Sc3CoAl3Sn2 [P-62m, #189] was studied in GAM, where its near-Fermi-level density of states (DOS, window half-width ≈ 0.2 eV) equals 0.421 states/eV per atom.
Ir4P4Te3S [R3] (+3% biaxial strain in the (0001) plane, other dimensions held) was studied in r2SCAN+D3(BJ), where its E(ε) − E(0) equals 36.14 meV atom⁻¹ and its mean in-plane stress (negative in compression) equals 10.18 GPa.
ordered AlP0.25As0.5Sb0.25 [R3m, #160] was studied in HSE06 hybrid DFT, where its calculated minimum direct band gap equals 1.418 eV.
Within r2SCAN+rVV10, MgLaNiSi2 [I-4m2] is found to have a formation enthalpy of -0.60 eV per atom.
Within r2SCAN+SOC, Hf2VPt [P4/mmm] is found to have a near-Fermi-level density of states (DOS, window half-width ≈ 0.2 eV) of 1.002 states/eV per atom and a mean Fermi speed of 3.567 10⁵ m/s.
Within SevenNet-l3i5 (machine-learned potential), Ca2PtAuN [P4/mmm, #123] is found to have a cell volume per atom of 20.0 A^3/atom.
Within HSE12s+SOC, Ag4CaAs2 [R-3m, #166] is found to have a near-Fermi-level density of states (DOS, window half-width ≈ 0.2 eV) of 0.042 states/eV per atom.
La2RhPd [Amm2, #38] was studied in r2SCAN+D3(BJ), where its formation enthalpy equals -0.81 eV per atom.
Within GGA-PBEsol, V2Mo [P-3m1, #164] is found to have a θD^el of 398.6 K.
Within PET-OMAD-S (machine-learned potential), Ca3Se2Te [P-3m1, #164] (external pressure of 1 GPa) is found to have a lowest zone-center optical phonon frequency (negative if imaginary) of 86.04 cm^-1, a lattice thermal conductivity (κxx + κyy + κzz)/3 at 300 K of 6.960 W/m·K, an in-plane (⊥ c) lattice thermal conductivity at 300 K of 7.035 W/m·K, a lattice thermal conductivity in the c direction at 300 K of 6.812 W/m·K and an orientation-averaged phonon thermal conductivity at 300 K for isotopically pure material of 7.263 W/m·K.
La3CoSn [Pm-3m, #221] was studied in SevenNet-l3i5 (machine-learned potential), where its cell volume per atom equals 31.0 A^3/atom.
Ca2Ag2SeTeF2 [P4mm, #99] was studied in rSCAN, where its calculated minimum direct band gap equals 1.363 eV.